Computed values

We ran DFT-PBEsol on neutral antisite manganese on the phosphorus sublattice (Mn(P)) (site 1 of 3) in La2MnIr3P4 (space group P-4m2) (supercell size: 30 atoms) (remark: doubtful: the cell isn't fully relaxed) and found that its density of states within about 0.4 eV of the Fermi level is 0.589 states/eV per atom, its spin polarisation near the Fermi level is 2.52 %, its net spin moment of the cell is 2.61 μB and its largest spin moment on one atom is 2.582 μB.
When a neutral vacancy on the zinc sublattice (V(Zn)) (next to 4 Rh and 4 Zn) in Sr2Rh5Zn5 (space group Pmmm) (supercell size: 24 atoms) is calculated with HSE12, the density of states within about 0.4 eV of the Fermi level is 0.302 states/eV per atom.
We ran SCAN+rVV10 on W substituting for Ta (site 2 of 2) in TaNb3P4 (space group Cm) (1 in 4) and found that its density of states within about 0.4 eV of the Fermi level is 0.258 states/eV per atom.
We ran DFT-PBEsol on VMoRu6 (space group Amm2) and found that its density of states within about 0.4 eV of the Fermi level is 1.119 states/eV per atom and its energy of mixing from VRu3 and MoRu3 in the P63/mmc structure is 10.64 meV/atom.
We ran DFT (r2SCAN) on In3Al6BC2 (space group C2/m) and found that its density of states within about 0.4 eV of the Fermi level is 0.224 states/eV per atom and its highest zone-centre vibration of the computed cell is 756.0 cm⁻¹.
We ran r²SCAN+rVV10 on neutral antisite germanium on the iron sublattice (Ge(Fe)) in Mg2FeRh4Ge (space group P4/mmm) (supercell size: 32 atoms) and found that its density of states within about 0.4 eV of the Fermi level is 0.237 states/eV per atom, its spin polarisation near the Fermi level is -11.64 %, its net spin moment of the cell is 14.14 μB and its largest spin moment on one atom is 3.576 μB.
When a neutral vacancy on the barium sublattice (V(Ba)) (4-fold site) in Ba3CuIn (space group C2/m) (supercell size: 30 atoms) is calculated with DFT-PBEsol (remark: doubtful: a reported test of magnetic order or of stability may not show what is said of it), the density of states within about 0.4 eV of the Fermi level is 0.993 states/eV per atom.
We ran DFT (r2SCAN) on Co substituting for Cu in AuCu3 (space group P63/mmc) (1 in 18) (remark: doubtful) and found that its density of states within about 0.4 eV of the Fermi level is 0.335 states/eV per atom and its net spin moment of the cell is 1.808 μB.
When Sr2CaIr (space group Pnma) is calculated with hybrid DFT (HSE06), the density of states within about 0.4 eV of the Fermi level is 0.424 states/eV per atom.
We ran r²SCAN+D3(BJ) on Hf3Ti2Se9Te (space group P3m1) and found that its density of states within about 0.4 eV of the Fermi level is 0.209 states/eV per atom.
When a tin substitutional on silicon (Sn(Si)) (next to 1 Mo, 5 Pt and 2 Si) in MoPt2Si3 (space group Pmc21) (site fraction 1/12) is calculated with r²SCAN+SOC, the density of states within about 0.4 eV of the Fermi level is 0.204 states/eV per atom.
We ran r²SCAN+D3(BJ)-ATM on Y6As2PS3 (space group P-1) and found that its density of states within about 0.4 eV of the Fermi level is 0.296 states/eV per atom.